DFT results

Within DFT-HSE06, a Si dangling bond with three O back-bonds plus an added F atom near the interface between SiO2 and Si(110), model 2 (distance from interface 1 into the amorphous SiO2: 3.5 Å) (remark: one site in one model) is found to have a net spin magnetic moment in charge state 0 of 0.00 μ_B, a minimum bond length at the F atom (F–Si bond), charge state 0 of 1.567 Å and a net atomic charge on the F atom from IAO population analysis, charge state 0 of -0.54 e.
a Si dangling bond (backed by one Ge, one O and one Si) with added NH2 near the interface of HfO2/SiO2 on Si0.5Ge0.5(001) strained to Si (0.6 Å beneath interface 1 in Si0.5Ge0.5, upper (001) Si0.5Ge0.5–SiO2 interface) was studied in DFT-HSE06 (remark: one site in one model), where its net spin magnetic moment in charge state 0 equals 0.00 μ_B.
a three-N-backbonded Ga dangling bond plus SH near the interface between Si3N4 and the polar faces of GaN (Ga-face GaN(0001)/Si3N4, interface no. 1, 0.6 Å on the GaN side) was studied in DFT-HSE06 (remark: one site in one model), where its net spin magnetic moment in charge state +1 equals 1 μ_B and its largest atomic Hirshfeld spin population, on N, charge state +1 equals 0.38 μ_B.
Within DFT-r2SCAN, an extra W atom in amorphous Si2N2O (charge +1, mean over cells' lowest sites) (remark: a learned potential made the glass; the guest binds to a flaw of the glass in some cells) is found to have a spin moment of the whole cell (N↑ − N↓) of 2.3 μ_B.
an N dangling bond (backed by two Si) with added F near the interface of Si3N4 on the polar faces of Al0.25Ga0.75N (4.6 Å into the amorphous Si3N4 from interface 2, the N face, (000-1), of Al0.25Ga0.75N against Si3N4) was studied in DFT-HSE06 (remark: one site in one model; the passivant doesn't stay bonded at the defect; the defect moves or rebonds away from this site), where its net spin magnetic moment in charge state -1 equals 1 μ_B, its minimum bond length at the F atom (F–Si bond), charge state -1 equals 1.730 Å, its net atomic charge on the F atom from IAO population analysis, charge state -1 equals -0.54 e and its largest atomic Hirshfeld spin population, on N, charge state -1 equals 0.69 μ_B.
Within DFT-HSE06, C_O-H complex near the a-HfO2/a-InGaZn4O7 interface (distance from interface 1 into the amorphous HfO2: 0.2 Å) (remark: one site in one model; the passivant doesn't stay bonded at the defect) is found to have a net spin magnetic moment in charge state +5 of 0.00 μ_B.
a near-interface V_As in a pseudomorphic In0.5Ga0.5P/GaAs(001) heterostructure (GaAs side of interface 1, depth 4.9 Å, 4 Ga first neighbours) was studied in DFT-HSE06 (remark: one site in one model), where its net spin magnetic moment in charge state +3 equals 0.00 μ_B and its d_min(Ga–Ga) across the vacancy, q = +3 equals 4.86 Å.
Within DFT-HSE06, H interstitial near the amorphous Y2O3/amorphous SiO2 interface (1.3 Å from interface 1 in a-SiO2, bonded to 1 O for q = +1 and to 1 Si for q = -1) (remark: one site in one model) is found to have a net spin magnetic moment in charge state -1 of 0.00 μ_B, a minimum bond length at the H atom (H–Si bond), charge state -1 of 1.484 Å and a net atomic charge on the H atom from IAO population analysis, charge state -1 of -0.20 e.
a Mo vacancy near the interface of amorphous HfO2 on monolayer MoS2 (interface 2, 3.1 Å into the single-layer MoS2, bonded to 6 S) was studied in HSE06+D3(BJ) (remark: one site in one model; a broken-symmetry spin state), where its net spin magnetic moment in charge state +4 equals 0.00 μ_B, its d_min(S–S) across the vacancy, q = +4 equals 2.07 Å and its largest atomic Hirshfeld spin population, on S, charge state +4 equals -0.51 μ_B.
Within DFT-HSE06, hydrogen interstitial near the interface between orthorhombic Hf0.5Zr0.5O2(100) and amorphous Al2O3 (3.6 Å from interface 1 in a-Al2O3, bonded to 1 O for q = +1 and to 2 Al for q = -1) (remark: one site in one model) is found to have a net spin magnetic moment in charge state +1 of 0.00 μ_B, a minimum bond length at the H atom (H–O bond), charge state +1 of 0.985 Å and a net atomic charge on the H atom from IAO population analysis, charge state +1 of 0.39 e.
C_O-H complex near the a-Al2O3/a-InGaZnO4 interface (distance from interface 2 into the amorphous InGaZnO4: 6.3 Å) was studied in DFT-HSE06 (remark: one site in one model; the passivant doesn't stay bonded at the defect; the defect moves or rebonds away from this site; its depth differs with its charge), where its net spin magnetic moment in charge state +7 equals 0.00 μ_B.
H interstitial near the amorphous HfO2/amorphous In2O3 interface (3.4 Å from interface 1 in a-HfO2, bonded to 1 O for q = +1 and to 2 Hf for q = -1) was studied in DFT-HSE06 (remark: one site in one model; its depth differs with its charge), where its net spin magnetic moment in charge state +1 equals 0.00 μ_B, its minimum bond length at the H atom (H–O bond), charge state +1 equals 0.982 Å and its net atomic charge on the H atom from IAO population analysis, charge state +1 equals 0.37 e.
Within DFT-HSE06, a C dangling bond (backed by three C, a C on a Si site of the top layer) with added CH3 near the interface of SiO2 on the polar faces of 4H-SiC (model 4) (depth 1.1 Å in the 4H-SiC, SiO2 on Si-face (0001), interface 1) (remark: one site in one model; its depth differs with its charge) is found to have a net spin magnetic moment in charge state 0 of 0.00 μ_B.
interstitial O near the interface of Al2O3 on Ge(001) (0.5 Å into the Ge from interface 2, the lower (001) face of Ge against Al2O3, bonded to 3 Ge at charge 0, bonded to 1 Al + 2 Ge at charge -2) was studied in DFT-HSE06 (remark: one site in one model), where its net spin magnetic moment in charge state 0 equals 0.00 μ_B, its minimum bond length at the O atom (O–Ge bond), charge state 0 equals 1.851 Å and its net atomic charge on the O atom from IAO population analysis, charge state 0 equals -0.78 e.
a regular As-As bond with added H and OH near the interface of Al2O3 on As-terminated In0.5Ga0.5As(001) (depth 1.2 Å in the In0.5Ga0.5As, upper As-terminated (001) face against Al2O3, interface 1) was studied in DFT-HSE06 (remark: one site in one model), where its net spin magnetic moment in charge state -1 equals 1 μ_B and its largest atomic Hirshfeld spin population, on As, charge state -1 equals 0.36 μ_B.
Within DFT-HSE06, a-La2O3/a-SiO2 interface with a nearby oxygen vacancy (site in the amorphous SiO2 film, 1.5 Å off interface 2, bonds to 1 lanthanum and 2 silicon) (remark: one site in one model) is found to have a net spin magnetic moment in charge state +2 of 0.00 μ_B and a shortest Si–La separation across the vacancy, charge state +2 of 3.56 Å.
Within DFT-HSE06, Ga vacancy near the pseudomorphic In0.5Ga0.5As/InP(001) interface (In0.5Ga0.5As side of interface 1, depth 2.3 Å, 4 As first neighbours) (remark: one site in one model) is found to have a net spin magnetic moment in charge state -3 of 0.00 μ_B and a d_min(As–As) across the vacancy, q = -3 of 3.37 Å.
V_P near the HfO2/InP(001) interface with In termination (2.0 Å into the InP from interface 2, the lower cation-terminated (001) face of InP against HfO2, at a site bonded to 4 In) was studied in DFT-HSE06 (remark: one site in one model), where its net spin magnetic moment in charge state -1 equals 0.00 μ_B and its d_min(In–In) across the vacancy, q = -1 equals 3.02 Å.
Within DFT-HSE06, an O vacancy with added H near the interface of SiO2 on the polar faces of Al0.25Ga0.75N (1.0 Å on the a-SiO2 side of interface 1, Al0.25Ga0.75N(0001) metal face) (remark: one site in one model) is found to have a net spin magnetic moment in charge state -1 of 0.00 μ_B, a minimum bond length at the H atom (H–Si bond), charge state -1 of 1.575 Å and a net atomic charge on the H atom from IAO population analysis, charge state -1 of -0.22 e.
an O vacancy near the interface of SiO2 on GaN(1-100) (2.3 Å into the amorphous SiO2 from interface 1, at a site bonded to 2 Si) was studied in DFT-HSE06 (remark: one site in one model), where its net spin magnetic moment in charge state 0 equals 0.00 μ_B and its d_min(Si–Si) across the vacancy, q = 0 equals 2.47 Å.
Sb on Se's site in free-standing monolayer PdSe2 (pentagonal) was studied in DFT-HSE06 (remark: such sites, shapes and spins missed their lab check), where its net magnetic moment from spin at q = -1 equals 0.0 μ_B, its nearest-neighbor Sb–Pd distance in charge state -1 equals 2.58 Å and its Bader net charge on antimony in charge state -1 equals 0.55 e.
Within DFT-HSE06, vacant O site near the boundary between Al2SiO5 and GaN(0001) (GaN(0001) Ga-face/amorphous Al2SiO5, interface 1, 5.0 Å into the Al2SiO5, site with 2 Al + 1 Si nearest neighbours) (remark: one site in one model) is found to have a net spin magnetic moment in charge state +2 of 0.00 μ_B and a d_min(Al–Al) across the vacancy, q = +2 of 4.64 Å.
near-interface Ga_Si in an a-SiO2/a-InGaZnO4 stack (distance to interface 2 = 5.7 Å, in a-SiO2, O coordination number 4) was studied in DFT-HSE06 (remark: one site in one model), where its net spin magnetic moment in charge state +1 equals 0.00 μ_B, its minimum bond length at the Ga atom (Ga–O bond), charge state +1 equals 1.744 Å and its net atomic charge on the Ga atom from IAO population analysis, charge state +1 equals 1.28 e.
a near-interface V_Al in a pseudomorphic Al0.5Ga0.5N/GaN(0001) heterostructure (3.5 Å into Al0.5Ga0.5N from interface 2, the N-polarity (000-1) surface of GaN adjoining Al0.5Ga0.5N, 4 N first neighbours) was studied in DFT-HSE06 (remark: one site in one model; the defect moves or rebonds away from this site), where its net spin magnetic moment in charge state +4 equals 1 μ_B, its d_min(N–N) across the vacancy, q = +4 equals 1.26 Å and its largest atomic Hirshfeld spin population, on N, charge state +4 equals 0.75 μ_B.
Within DFT-HSE06, an O vacancy with added 2 F near the interface of amorphous Al2O3 on β-Ga2O3(-201) (1.1 Å into the β-Ga2O3 from interface 1) (remark: one site in one model) is found to have a net spin magnetic moment in charge state 0 of 0.00 μ_B.
Within rev-vdW-DF2 on r2SCAN+rVV10 geometries, one Si atom on free-standing graphene with a four-atom hole (one C and its three neighbours) (at the maximum of the minimum-energy path through the sheet) (remark: bonds of the sheet break open; the spin state depends on the k-mesh) is found to have a magnetic moment from the integrated net spin density of 1 μ_B.
an adatom of Ti on free-standing monolayer MoS2 (2H) under 2% biaxial compression was studied in DFT-HSE06 (remark: the same atoms are lower as another defect; such sites, shapes and spins missed their lab check), where its net magnetic moment from spin at q = -1 equals 5 μ_B, its nearest-neighbor Ti–S distance in charge state -1 equals 2.32 Å, its height of the Ti atom above the outermost atomic plane (q = -1) equals 1.45 Å and its Bader net charge on titanium in charge state -1 equals 1.09 e.
N substituting for O near the interface of SiO2 on Si3N4 (distance to interface 2 = 5.2 Å, in a-SiO2, Si coordination number 2) was studied in DFT-HSE06 (remark: one site in one model), where its net spin magnetic moment in charge state +1 equals 0.00 μ_B, its minimum bond length at the N atom (N–O bond), charge state +1 equals 1.583 Å and its net atomic charge on the N atom from IAO population analysis, charge state +1 equals -0.66 e.
Al on Hf's site near the interface of amorphous HfO2 on amorphous Al2O3 (5.5 Å into the amorphous HfO2 from interface 2, at a site bonded to 6 O) was studied in DFT-HSE06 (remark: one site in one model), where its net spin magnetic moment in charge state +1 equals 0.00 μ_B, its minimum bond length at the Al atom (Al–O bond), charge state +1 equals 1.834 Å and its net atomic charge on the Al atom from IAO population analysis, charge state +1 equals 1.20 e.
Within RPBE-D3(0) on r2SCAN+rVV10 geometries, one N atom on free-standing monolayer h-BN with a six-atom hole (one ring) whose 6 rim atoms each carry one H (where it lands) is found to have a magnetic moment from the integrated net spin density of 1 μ_B.
N_O near the Al2O3/GaN(0001) interface (interface 1, GaN (0001) (Ga face)/amorphous Al2O3, d = 2.7 Å into the Al2O3, site bonded to 3 Al atoms) was studied in DFT-HSE06 (remark: one site in one model), where its net spin magnetic moment in charge state +1 equals 0.00 μ_B, its minimum bond length at the N atom (N–O bond), charge state +1 equals 1.473 Å and its net atomic charge on the N atom from IAO population analysis, charge state +1 equals -0.66 e.
V_Ga near the HfO2/GaN(0001) interface (6.1 Å deep in GaN from interface 1, the Ga-polar (0001) face of GaN in contact with HfO2, 4-fold N coordinated) was studied in DFT-HSE06 (remark: one site in one model), where its net spin magnetic moment in charge state -2 equals 1 μ_B, its d_min(N–N) across the vacancy, q = -2 equals 3.41 Å and its largest atomic Hirshfeld spin population, on N, charge state -2 equals 0.74 μ_B.